Calculations on Rb2Ir3O8 (space group C2/m) with DFT (r2SCAN) yield a bulk modulus of 73 GPa.
Calculations on the (30-1) surface of HfTa3N6 (space group P21/m) with RPBE yield an E_ad of H using RPBE of -0.57 eV, an E_ads of OH (RPBE) of -1.07 eV and a RPBE ΔΔE_ads (H − OH) of 0.49 eV.
Calculations on Ir₃Re(303̄1) (space group No. 194) with DFT (r2SCAN) yield a surface energy γ of 3.01 J m-2.
Calculations on Au₃Re₄Ta₈ (space group No. 139) with DFT (r2SCAN) yield a net spin moment of 0.00 μ_B/atom.
With DFT (r2SCAN), we obtain for Ag2Hg2SiSe3S2 (space group P1) a hydrogenic donor ionization energy E_D of 4.4 meV, a donor Bohr radius of 77.8 Å and an effective static dielectric constant seen by a point charge of 20.9.
Calculations on Cd₄Pt(1 1 0) (space group No. 229) with DFT (r2SCAN) (remark: on (110), next to Pt) yield a DFT-r2SCAN energy of side-by-side H₂ dissociation products of -0.72 eV.
Calculations on the (111) surface of Co3Ni (space group Pm-3m) with DFT (r2SCAN) (remark: on (111), next to Co) yield a DFT-r2SCAN energy of side-by-side H₂S dissociation products of -1.77 eV.
With r2SCAN+rVV10, we obtain for AlGa₂Se₂S₂ (space group No. 164) a calculated density of 4.17 g cm⁻³, an E_compound − E_competing phases of 38 meV atom⁻¹ and a cohesive energy (E_coh) of 3.91 eV per atom.
With DFT (r2SCAN), we obtain for Pd₅Cs₁₃C₁₂ (space group No. 148) a calculated density of 4.10 g cm⁻³, an E_compound − E_competing phases of 89 meV atom⁻¹ and a cohesive energy (E_coh) of 3.99 eV per atom.
With DFT (r2SCAN), we obtain for Zr₄BN(1 3 0) (space group No. 65) a surface energy γ of 1.74 J m-2.
With DFT (r2SCAN), we obtain for AlGaCu (space group No. 216) an atomic volume of 15.6 Å3/atom.
Calculations on Al₂InSb₃ (space group No. 156) with r2SCAN+rVV10 yield a calculated smallest direct gap of 1.19 eV.
Calculations on Sn₅AlBeHg₆Cu₁₁Te₂₄ (space group No. 1) with hybrid DFT (HSE06) yield a calculated band-gap energy of 0.43 eV.
With r2SCAN+rVV10, we obtain for Zn₆HgO₇(1 0 3) (space group No. 5) a semi-local DFT electron affinity (EA) of 5.17 eV and an ionisation potential from a semi-local functional of 6.18 eV.
With DFT (r2SCAN), we obtain for RuPt (space group P4/mmm) a heat of formation of -0.03 eV per atom.
With r2SCAN+rVV10, we obtain for Li2LaAlTe4 (space group I-42m) a calculated density of 5.02 g cm⁻³, an E_compound − E_competing phases of 54 meV atom⁻¹ and a cohesive energy (E_coh) of 3.82 eV per atom.
Calculations on CoSc5S4 (space group I4/m) with DFT (r2SCAN) yield an atomic volume of 18.2 Å3/atom.
Calculations on the (11-20) surface of Pd3Au3Zn2Al4 (space group P-3m1) with DFT (r2SCAN) yield a vacuum work function of 4.81 eV.
With r2SCAN+rVV10, we obtain for SnTeO4F2 (space group P-421m) a calculated band-gap energy of 2.20 eV.
With r2SCAN+D4, we obtain for Ta₂Se(0 0 1) (space group No. 130) a surface energy γ of 0.16 J m-2.
Calculations on the (1 0 0) surface of HgIn₂S₄ (mercury thioindate) (space group No. 227) with DFT (r2SCAN) (remark: may be polar) yield a surface energy γ of 0.51 J m-2.
Calculations on SrMn4(PO4)6 (space group P21) with r2SCAN+U yield a bulk modulus of 109 GPa.
With DFT (r2SCAN), we obtain for AlZnPt₆(1 1 2) (space group No. 123) (remark: on (112), with the saddle 0.08 eV below the gas) an activation barrier E_a for dissociative adsorption of H₂O(g) calculated with the r2SCAN functional of 0.00 eV.
Calculations on TiVO4(OH) (space group P21/c) with r2SCAN+U+rVV10 yield an elastic shear modulus of 48 GPa and a Young modulus of 118 GPa.